{"formula": "yttrium ruthenium silicide YRu3Si2", "sg": "P6/mmm", "case": "-2% biaxial strain parallel to (0001)", "xc": "PET-OMAD-S (machine-learned potential)", "E_strain [meV/atom]": 8.282, "average in-plane normal stress (+ tensile, − compressive) [GPa]": -4.481}